Calculated properties

With r2SCAN ΔSCF on r2SCAN+rVV10 geometries, we obtain for a Cl atom (bonded to 3 Ta of the surface) of reacted SiMe3Cl (split into C2H6Si (on Ta), CH3 (on Ta) and Cl (on Ta)) on bare θ-TaN(0001), ending in Ta (surface concentration Γ = 1.12 nm⁻²) (remark: not checked against measurements; the surface is metastable, as it has a lower form; other products may be lower) a core-level Cl 2p3/2 binding-energy shift (relative to Cl bonded to Si in gaseous SiMe3Cl, after adding the adsorbate-free surface's work function) of -0.48 eV, an initial-state part of the Cl 2p3/2 shift (relative to Cl bonded to Si in gaseous SiMe3Cl, after adding the adsorbate-free surface's work function) of 2.75 eV and a final-state (screening) part of the Cl 2p3/2 shift (relative to Cl bonded to Si in gaseous SiMe3Cl, after adding the adsorbate-free surface's work function) of -3.23 eV. With HSE06 ΔSCF on r2SCAN+rVV10 geometries, we obtain for a Cl atom (bonded to W; accepting an H bond from O; one of 2 alike) of intact adsorbed WCl6 on hydroxylated m-HfO₂(1̄11) with terminal and bridging OH coverages of 2.3 and 2.3 nm⁻² (surface concentration Γ = 0.76 nm⁻²) (remark: not checked against measurements; at best metastable, as a reacted form is lower; a bond of the surface opens; less sure, as electrons probably drifted into a level that the hole pulls down) a Cl 2p3/2 binding energy shift relative to Cl bonded to W in gas-phase WCl₆ of -1.50 eV.